Task: estimate the HSE06 ΔSCF on r²SCAN geometries result for an O atom (neighbours Zn at 1.84 Å (which has 3 O), Zn at 1.96 Å (5 O), In at 2.13 Å (5 O)) in amorphous In-Ga-Zn-O (In:Ga:Zn = 1:1:4) (pristine, quenched model 5) (remark: not checked against measurements; a learned potential made the glass).
Answer: core-level O 1s binding-energy shift (relative to its element's mean in the defect-free film) -0.21 eV

Task: estimate the HSE06 ΔSCF on r²SCAN geometries result for an O atom (neighbours Ga at 1.83 Å (which has 5 O), Ga at 1.90 Å (4 O), Zn at 1.99 Å (4 O); 1.79 Å from the defect) at an O vacancy with one H 3.9 Å away (charge -1; as H on metal; the missing O was bonded to 2 Ga and 2 Zn; the metals nearest to the vacant site are Ga at 1.4 Å, Ga at 1.7 Å, Ga at 2.1 Å, Ga at 3.0 Å and Ga at 3.6 Å) in amorphous Ga-Zn oxide (Ga:Zn = 5:1) (remark: not checked against measurements; a learned potential made the glass; metals trap two of the electrons; without the cell's charged background, about 0.2 eV higher per unit of positive charge).
Answer: core-level O 1s binding-energy shift (relative to its element's mean in the defect-free film) -1.18 eV

Task: estimate the r²SCAN ΔSCF on HSE06 geometries result for an O atom (bonded to 1 O at 1.46 Å, 2 Hf at 2.10 to 2.29 Å and 1 Zr at 2.21 Å; 2.5 Å from the defect's centre; 2.1 Å into the orthorhombic Hf0.5Zr0.5O2 from the interface) at an O vacancy with added 2 F (charge +2; 0.3 Å into the orthorhombic Hf0.5Zr0.5O2 from the interface) in a stack of layer of (100)-oriented o-Hf₀.₅Zr₀.₅O₂ with an amorphous SiO₂ underlayer (remark: atoms' shifts narrowly missed their lab check; one small model of the interface; the alloy is an ordered stand-in; the defect has rebonded away from its first site; a final state kept from drawing electrons into an empty level).
Answer: core-level O 1s binding-energy shift (relative to the same atom without the defect) 3.31 eV

Task: estimate the LAK ΔSCF on r²SCAN geometries result for the O atom (of those within 4 Å) whose 1s level changes most at interstitial H (charge -1) in amorphous In-Ga oxide (In:Ga = 1:1) (remark: not checked against measurements; a learned potential made the glass; without the cell's charged background, about 0.2 eV higher per unit of positive charge; some sites include a lasting rearrangement of the glass; most sites probably have a lower form).
Answer: core-level O 1s binding-energy shift (relative to its element's mean in the defect-free film, mean over the 5 sites where it's bonded to 3 In and 1 Ga) -0.40 eV and core-level O 1s binding-energy shift (relative to its element's mean in the defect-free film, mean over the 11 sites where it's bonded to 1 In and 2 Ga) -0.22 eV

Task: estimate the PBEsol ΔSCF on r²SCAN+rVV10 geometries result for an O atom (bonded to Mo, and to In of the surface) of intact adsorbed MoO2Cl2 on bare bixbyite In2O3(111) (coverage 0.56 per nm²) (remark: not checked against measurements; at best metastable, as a reacted form is lower; less sure, as electrons probably drifted into a level that the hole pulls down).
Answer: core-level O 1s binding-energy shift (relative to O bonded to Mo in gaseous MoO2Cl2) -2.00 eV

Task: estimate the RPBE ΔSCF on r²SCAN+rVV10 geometries result for an O atom (bonded to C) of intact adsorbed CO on pristine Co(0001) (1.19 nm⁻² coverage) (remark: not checked against measurements).
Answer: core-level O 1s binding-energy shift (relative to O bonded to C in gaseous CO, after adding the adsorbate-free surface's work function) -7.08 eV

Task: estimate the HSE06 ΔSCF on r²SCAN geometries result for the aluminum-lithium pair (Al(Ga)–Liᵢ) in β-Ga₂O₃ in C2/m (charge +1, on the Ga site with 6 O at 1.94 to 2.07 Å, atom: O with 1 Li at 1.76 Å, 2 Ga at 1.90 to 2.00 Å and 1 Al at 1.92 Å, 1.8 Å from the defect) (remark: such values missed their lab check).
Answer: core-level O 1s binding-energy shift (relative to the same site in the perfect crystal) 0.69 eV and core-level O 1s binding-energy shift (relative to the mean over O's sites in the perfect crystal) 0.46 eV

Task: estimate the HSE06 ΔSCF on r²SCAN geometries result for an O atom (neighbours In at 2.11 Å (which has 5 O), In at 2.14 Å (5 O), In at 2.20 Å (5 O); 3.22 Å from the defect) at an O vacancy (charge +2; the missing O was bonded to 3 In; nearest metals In at 2.3 Å, In at 2.5 Å, In at 3.0 Å, In at 3.6 Å and In at 3.7 Å) in a-InZnO (In:Zn = 5:1) (remark: not checked against measurements; a learned potential made the glass; includes a lasting rearrangement of the glass; without the cell's charged background, about 0.2 eV higher per unit of positive charge).
Answer: core-level O 1s binding-energy shift (relative to its element's mean in the defect-free film) -0.11 eV

Q: What does HSE06 ΔSCF on r²SCAN+rVV10 geometries give for an O atom (in a molecule with no bond to the surface; bonded to H and C; accepting an H bond from O, donating an H bond to O) of intact adsorbed 2,2,6,6-tetramethyl-3,5-heptanedione (enol) on hydroxylated α-Al₂O₃(0001) surface with 15.3 bridging OH groups per nm² (0.73 nm⁻² coverage) (remark: not checked against measurements)?
A: The core-level O 1s binding-energy shift (relative to O bonded to H and C in gaseous Hthd) is -0.21 eV.

Task: estimate the HSE06 ΔSCF result for an O atom (bonded to 1 Al at 1.80 Å and 2 In at 2.08 to 2.14 Å; 2.9 Å from the defect's centre; 0.1 Å into the amorphous Al2O3 from the interface) at an O vacancy with added Cl (charge +1; 2.5 Å into the bixbyite In2O3 from the interface) in a stack of amorphous Al2O3 on bixbyite In2O3(001) (remark: atoms' shifts narrowly missed their lab check; one small model of the interface; includes a wider rearrangement of the stack).
Answer: core-level O 1s binding-energy shift (relative to the same atom without the defect) -0.31 eV

Task: estimate the r²SCAN ΔSCF on HSE06 geometries result for an O atom (bonded to 1 H at 0.97 Å, 1 Si at 1.68 Å and 1 Zr at 2.36 Å; bonded to the added H; 0.3 Å into the amorphous Hf0.5Zr0.5O2 from the SiO2/Hf0.5Zr0.5O2 interface nearest the channel's lower face) at interstitial H (charge +1; 1.0 Å into the amorphous Hf0.5Zr0.5O2 from the SiO2/Hf0.5Zr0.5O2 interface nearest the channel's lower face) in a stack of Hf₀.₅Zr₀.₅O₂-on-SiO₂ dielectric stack on the (001) surface of silicon (remark: atoms' shifts narrowly missed their lab check; one small model of the interface; a final state kept from drawing electrons into an empty level).
Answer: core-level O 1s binding-energy shift (relative to the same atom without the defect) 3.18 eV

Q: What does HSE06 ΔSCF on r²SCAN geometries give for an O atom (of a hydroxyl; neighbours Ga at 1.93 Å (which has 4 O), In at 2.16 Å (6 O); H at 0.979 Å; 0.98 Å from the defect) at interstitial H (charge -1; as a hydroxyl; nearest metals In at 2.5 Å, Ga at 2.6 Å, Ga at 2.6 Å, In at 3.0 Å and Ga at 3.2 Å) in amorphous In-Ga oxide (In:Ga = 1:5) (remark: a learned potential made the glass; metals trap two of the electrons, and in HSE06 such forms are almost never as stable as charge +1; without the cell's charged background, about 0.2 eV higher per unit of positive charge)?
A: The core-level O 1s binding-energy shift (relative to its element's mean in the defect-free film) is 0.89 eV.

Q: What does r²SCAN ΔSCF give for an O atom (neighbours Ga at 1.81 Å (which has 4 O), In at 2.07 Å (5 O), In at 2.13 Å (6 O); 3.73 Å from the defect) at an O vacancy (charge 0; the missing O was bonded to 2 In, 1 Ga and 1 Zn; nearest metals Ga at 1.5 Å, In at 2.1 Å, In at 2.6 Å, Zn at 2.9 Å and Zn at 3.0 Å) in amorphous In-Ga-Zn-O (In:Ga:Zn = 3:2:1) (remark: not checked against measurements; a learned potential made the glass)?
A: The core-level O 1s binding-energy shift (relative to its element's mean in the defect-free film) is -0.18 eV.

Q: What does r²SCAN ΔSCF give for an O atom (bonded to 2 Zr at 1.92 to 2.07 Å and 1 Ti at 2.07 Å; 3.3 Å from the defect's centre; 2.0 Å into the monoclinic ZrO2(010) from the electrode's outer plane) at Cl on O's site (2.3 Å into the monoclinic ZrO2(010) from the electrode's outer plane) in a stack of MIM structure with a monoclinic ZrO₂(010) dielectric and TiN(001) electrodes (remark: atoms' shifts narrowly missed their lab check; one small model of the interface; the stack has a lower, rebuilt form; includes a wider rearrangement of the stack; the stack's own moments are left out)?
A: The core-level O 1s binding-energy shift (relative to the same atom without the defect) is 0.65 eV.

Task: estimate the PBEsol ΔSCF on HSE06 geometries result for an O atom (bonded to 4 Hf at 2.11 to 2.66 Å; 2.2 Å from the defect's centre; 1.7 Å into the amorphous HfO2 from the SiO2/HfO2 interface nearest the channel's upper face) at an O vacancy (charge +2; 3.5 Å into the amorphous HfO2 from the SiO2/HfO2 interface nearest the channel's upper face) in a stack of HfO₂-on-SiO₂ dielectric stack on the (110) surface of silicon (remark: atoms' shifts narrowly missed their lab check; one small model of the interface; includes a wider rearrangement of the stack; atoms move off their sites; the defect has rebonded away from its first site; a final state kept from drawing electrons into an empty level).
Answer: core-level O 1s binding-energy shift (relative to the same atom without the defect) 0.25 eV, initial-state part of the O 1s shift (relative to the same atom without the defect) 0.33 eV and final-state (screening) part of the O 1s shift (relative to the same atom without the defect) -0.08 eV

Task: estimate the HSE06 ΔSCF result for an O atom (bonded to 1 H at 1.01 Å, 1 Al at 1.82 Å and 1 Zr at 2.41 Å; bonded to the added H; 1.0 Å into the amorphous Al2O3 from the interface) at interstitial H (charge +1; 1.8 Å into the amorphous Al2O3 from the interface) in a stack of a-ZrO₂-coated a-Al₂O₃ (remark: atoms' shifts narrowly missed their lab check; one small model of the interface; includes this model's interface dipole).
Answer: core-level O 1s binding-energy shift (relative to the mean line inside the amorphous ZrO2 without the defect) 2.22 eV

Task: estimate the PBEsol ΔSCF on r²SCAN geometries result for vanadium (V, which isn't a vacancy) on Y's site in cubic Y2O3 in Ia-3 (charge +2, on the Y site with 6 O at 2.25 to 2.33 Å, atom: O with 1 V at 1.77 Å and 3 Y at 2.49 to 2.55 Å, 1.8 Å from the defect) (remark: such values missed their lab check).
Answer: core-level O 1s binding-energy shift (relative to the perfect crystal) 1.54 eV

Q: What does HSE06 ΔSCF give for an O atom (bonded to 3 Hf at 2.03 to 2.11 Å; 2.5 Å from the defect's centre; 3.4 Å into the amorphous HfO2 from the interface) at interstitial O (charge -2; 2.8 Å into the amorphous HfO2 from the interface) in a stack of a-HfO₂-coated a-SiO₂ (remark: atoms' shifts narrowly missed their lab check; one small model of the interface; includes a wider rearrangement of the stack; atoms move off their sites)?
A: The core-level O 1s binding-energy shift (relative to the same atom without the defect) is -0.13 eV.

Q: What does r²SCAN ΔSCF give for an O atom (neighbours Ga at 1.79 Å (which has 4 O), Zn at 1.94 Å (4 O), Ga at 2.00 Å (4 O); 2.64 Å from the defect) at interstitial H (charge -1; as H on metal; nearest metals Ga at 1.6 Å, Ga at 2.7 Å, Zn at 2.7 Å, Zn at 3.0 Å and Zn at 3.3 Å) in amorphous In-Ga-Zn-O (In:Ga:Zn = 1:2:1) (remark: not checked against measurements; a learned potential made the glass; usually not the lowest form at this charge; without the cell's charged background, about 0.2 eV higher per unit of positive charge)?
A: The core-level O 1s binding-energy shift (relative to its element's mean in the defect-free film) is -0.06 eV.

Task: estimate the HSE06 ΔSCF on r²SCAN+rVV10 geometries result for an O atom (in C5HF6O2; bonded to C, and to Ga of the surface; O-C 1.38 Å, O-surface Ga 1.89 Å) of reacted hexafluoroacetylacetone (enol) (split into C5HF6O2 (on Ga and N) and H (on N)) on bare GaN(10-10) (coverage 1.01 per nm²) (remark: not checked against measurements; other products may be lower).
Answer: core-level O 1s binding-energy shift (relative to O bonded to C in gaseous Hhfac) -3.22 eV

Q: What does r²SCAN ΔSCF give for an O atom (neighbours Ga at 2.04 Å (which has 5 O), In at 2.07 Å (5 O), In at 2.24 Å (4 O), In at 2.27 Å (5 O); 2.57 Å from the defect) at an O vacancy holding one H (charge -1; as H on metal; the missing O was bonded to 4 In; nearest metals In at 2.1 Å, In at 2.2 Å, In at 2.3 Å, In at 2.4 Å and Ga at 2.7 Å) in a-InGaO (In:Ga = 2:1) (remark: not checked against measurements; a learned potential made the glass; it may ionize in a larger cell; metals trap two of the electrons, and in HSE06 such forms are almost never as stable as charge +1; without the cell's charged background, about 0.2 eV higher per unit of positive charge)?
A: The core-level O 1s binding-energy shift (relative to its element's mean in the defect-free film) is -0.04 eV.

Q: What does r²SCAN ΔSCF give for a hydroxyl's O at an O vacancy holding two H (charge +2) in amorphous In-Ga-Zn-O (In:Ga:Zn = 1:4:1) (remark: a learned potential made the glass; without the cell's charged background, about 0.2 eV higher per unit of positive charge; some sites aren't minima in HSE06; some sites include a lasting rearrangement of the glass)?
A: The core-level O 1s binding-energy shift (relative to its element's mean in the defect-free film, mean over 9 sites) is 1.41 eV, the core-level O 1s binding-energy shift (relative to its element's mean in the defect-free film, lowest of 9 sites) is 0.89 eV and the core-level O 1s binding-energy shift (relative to its element's mean in the defect-free film, highest of 9 sites) is 1.83 eV.

Task: estimate the r²SCAN ΔSCF on HSE06 geometries result for an O atom (bonded to 2 Al at 1.76 to 1.86 Å and 1 Ga at 2.12 Å; 2.5 Å from the defect's centre; 1.2 Å into the amorphous Al2O3 from the interface) at interstitial H (charge -1; 1.1 Å into the amorphous Al2O3 from the interface) in a stack of non-crystalline Al₂O₃ on the (2̄01) plane of beta-phase Ga₂O₃ (remark: atoms' shifts narrowly missed their lab check; one small model of the interface; the glass has partly ordered; includes this model's interface dipole).
Answer: core-level O 1s binding-energy shift (relative to the mean line inside the β-Ga2O3 without the defect) -0.62 eV

Q: What does PBEsol ΔSCF on r²SCAN+rVV10 geometries give for an O atom (in C6H17HfN2O; bonded to H and Hf, and to Zr of the surface) of the adsorbed product of the step O-Hf(NEtMe)3* + H2O → O-Hf(NEtMe)2(OH)* + HNEtMe (earlier: Hf(NEtMe)4 binds at O-H and loses NEtMe as HNEtMe) on hydroxylated monoclinic ZrO2(-111), with 4.5 bridging OH per nm² (coverage 0.75 per nm²) (remark: not checked against measurements; the product may have lower forms)?
A: The core-level O 1s binding-energy shift (relative to O bonded to 2 H in gaseous H2O) is -3.12 eV.

Task: estimate the PBEsol ΔSCF on r²SCAN+rVV10 geometries result for an O atom (in OH; bonded to H, and to 2 Pt of the surface) of the adsorbed product of the step H2O → OH* + H* (H2O dissociates at a bond to H) on pristine Pt(111) (0.94 nm⁻² coverage) (remark: not checked against measurements; the program warned about the relaxation's electronic state; the product may have lower forms).
Answer: core-level O 1s binding-energy shift (relative to O bonded to 2 H in gaseous H2O, after adding the adsorbate-free surface's work function) -3.50 eV

Q: What does HSE06 ΔSCF on r²SCAN geometries give for an O atom (neighbours Zn at 1.97 Å (which has 4 O), Zn at 2.01 Å (4 O), In at 2.09 Å (5 O), In at 2.24 Å (5 O); 2.53 Å from the defect) at an O vacancy with one H 2.4 Å away (charge -1; as H on metal; the missing O was bonded to 2 In and 2 Zn; the metals nearest to the vacant site are In at 1.8 Å, Zn at 2.2 Å, In at 2.4 Å, Zn at 2.4 Å and Zn at 3.5 Å) in amorphous In-Zn oxide (In:Zn = 1:2) (remark: not checked against measurements; a learned potential made the glass; it may ionize in a larger cell; metals trap two of the electrons, and in HSE06 such forms are almost never as stable as charge +1; without the cell's charged background, about 0.2 eV higher per unit of positive charge)?
A: The core-level O 1s binding-energy shift (relative to its element's mean in the defect-free film) is 0.32 eV.

Task: estimate the HSE06 ΔSCF on r²SCAN geometries result for an O atom (of a hydroxyl; neighbours Zn at 1.98 Å (which has 4 O), Zn at 2.12 Å (4 O), Zn at 2.25 Å (3 O); H at 0.994 Å; 0.99 Å from the defect) at interstitial H (charge -1; as a hydroxyl; nearest metals Zn at 2.5 Å, Zn at 2.5 Å, Zn at 2.8 Å, Zn at 2.9 Å and Ga at 3.0 Å) in amorphous Ga-Zn oxide (Ga:Zn = 1:5) (remark: a learned potential made the glass; metals trap two of the electrons, and in HSE06 such forms are almost never as stable as charge +1; includes a lasting rearrangement of the glass; without the cell's charged background, about 0.2 eV higher per unit of positive charge).
Answer: core-level O 1s binding-energy shift (relative to its element's mean in the defect-free film) 1.67 eV

Q: What does r²SCAN ΔSCF give for Te on O's site in monoclinic HfO2 in P21/c (charge +2, on the O site with 3 Hf at 2.04 to 2.14 Å, atom: O with 3 Hf at 2.09 to 2.26 Å and 1 Te at 2.21 Å, 2.2 Å from the defect) (remark: such values missed their lab check)?
A: The core-level O 1s binding-energy shift (relative to the same site in the perfect crystal) is 0.66 eV, the core-level O 1s binding-energy shift (relative to the mean over O's sites in the perfect crystal) is 0.42 eV, the initial-state part of the O 1s shift (relative to the same site in the perfect crystal) is 1.17 eV and the final-state (screening) part of the O 1s shift (relative to the same site in the perfect crystal) is -0.51 eV.

Task: estimate the r²SCAN ΔSCF result for an O atom (of a hydroxyl; neighbours Ga at 2.10 Å (which has 5 O), Zn at 2.14 Å (5 O), In at 2.19 Å (6 O); H at 0.971 Å; 0.97 Å from the defect) at interstitial H (charge -1; as a hydroxyl; nearest metals Ga at 2.3 Å, Ga at 2.5 Å, Ga at 2.6 Å, Zn at 2.6 Å and In at 2.6 Å) in amorphous In-Ga-Zn-O (In:Ga:Zn = 2:1:2) (remark: a learned potential made the glass; metals trap two of the electrons, and in HSE06 such forms are almost never as stable as charge +1; includes a lasting rearrangement of the glass; without the cell's charged background, about 0.2 eV higher per unit of positive charge).
Answer: core-level O 1s binding-energy shift (relative to its element's mean in the defect-free film) 1.32 eV

Task: estimate the HSE06 ΔSCF on r²SCAN geometries result for an O atom (of a hydroxyl; neighbours Ga at 1.93 Å (which has 5 O), Ga at 2.09 Å (4 O); H at 0.973 Å; 0.97 Å from the defect) at interstitial H (charge -1; as a hydroxyl; nearest metals Ga at 2.4 Å, Ga at 2.5 Å, Ga at 2.6 Å, Ga at 2.8 Å and Zn at 3.0 Å) in a-GaZnO (Ga:Zn = 2:1) (remark: a learned potential made the glass; metals trap two of the electrons; includes a lasting rearrangement of the glass; without the cell's charged background, about 0.2 eV higher per unit of positive charge).
Answer: core-level O 1s binding-energy shift (relative to its element's mean in the defect-free film) 0.35 eV

Task: estimate the r²SCAN ΔSCF on r²SCAN+rVV10 geometries result for an O atom (in C4H11O2Si; bonded to C and Si; accepting an H bond from O; one of 2 alike) of the adsorbed product of the step O-Si(OEt)3* → O-SiH(OEt)2* + MeCH=O (earlier: Si(OEt)4 binds at O-H and loses OEt as EtOH) on α-cristobalite SiO₂(101) slab with single (Q3) silanols at a coverage of 4.9 nm⁻² (0.61 nm⁻² coverage) (remark: not checked against measurements; the product may have lower forms).
Answer: core-level O 1s binding-energy shift (relative to O bonded to C and Si in gaseous Si(OEt)4) 0.72 eV, initial-state part of the O 1s shift (relative to O bonded to C and Si in gaseous Si(OEt)4) 1.41 eV and final-state (screening) part of the O 1s shift (relative to O bonded to C and Si in gaseous Si(OEt)4) -0.69 eV

Task: estimate the r²SCAN ΔSCF on r²SCAN+rVV10 geometries result for an O atom (in C4H11O3Si; bonded to C and Si) of the adsorbed product of the step O-Si(OEt)3* + H2O → O-Si(OH)(OEt)2* + EtOH (earlier: Si(OEt)4 binds at O-H and loses OEt as EtOH) on amorphous InGaZnO₄ with 6.9 OH groups/nm² (0.86 nm⁻² coverage) (remark: not checked against measurements; one small patch, and a learned potential made the glass; the surface is metastable, as it has a lower form; the product may have lower forms).
Answer: core-level O 1s binding-energy shift (relative to O bonded to C and Si in gaseous Si(OEt)4) -1.14 eV, initial-state part of the O 1s shift (relative to O bonded to C and Si in gaseous Si(OEt)4) -0.36 eV and final-state (screening) part of the O 1s shift (relative to O bonded to C and Si in gaseous Si(OEt)4) -0.78 eV